Calculated properties

* Rh4Sb4SeS3 (R3): SevenNet-0 (machine-learned potential) lowest optical phonon at the zone centre (negative if imaginary) 62.09 cm⁻¹